Simulation summary

AgLaTe2 (P-421m)
functional: r²SCAN
electronic permittivity: 8.59
lowest optical vibration at Γ: 36 cm⁻¹
top vibration frequency: 174 cm⁻¹

Ba<sub>2</sub>VN<sub>3</sub> (Cmce, orthorhombic)
functional: r²SCAN
electronic permittivity: 6.46

RbPb2IO6 (R3)
functional: r²SCAN
electronic permittivity: 4.97

LuMgCuAs2 (P3m1)
functional: HSE06
electronic permittivity: 11.53
lowest optical vibration at Γ: 81 cm⁻¹
highest vibration at Γ, with the longitudinal shift: 338 cm⁻¹

Ba<sub>2</sub>HfS<sub>4</sub> (I4/mmm, tetragonal)
functional: r²SCAN
electronic permittivity: 6.15

alpha-NaVO<sub>3</sub> (C2/c, monoclinic)
functional: r²SCAN
electronic permittivity: 3.17
lowest optical vibration at Γ: 61 cm⁻¹
highest vibration at Γ, with the longitudinal shift: 1027 cm⁻¹

LiSrF<sub>3</sub> (Pm-3m, cubic)
functional: r²SCAN
electronic permittivity: 2.33
lowest optical vibration: 119 cm⁻¹
highest vibration at Γ, with the longitudinal shift: 587 cm⁻¹

MgBe2Cl6 (P21/c)
functional: r²SCAN
electronic permittivity: 2.80

Cs4CaF6 (R-3c)
functional: r²SCAN
electronic permittivity: 2.24
lowest optical vibration: 31 cm⁻¹
top vibration frequency: 374 cm⁻¹

SbPS4 (P-1)
functional: r²SCAN
electronic permittivity: 6.79

YCuZnP2 (P3m1)
functional: r²SCAN
electronic permittivity: 15.60
lowest optical vibration at Γ: 86 cm⁻¹
highest vibration at Γ, with the longitudinal shift: 349 cm⁻¹
polar coupling factor 1/ε∞ − 1/ε0: 0.0241

TlReO<sub>4</sub> (P2<sub>1</sub>3, cubic)
functional: r²SCAN
electronic permittivity: 3.30
lowest optical vibration at Γ: -9 cm⁻¹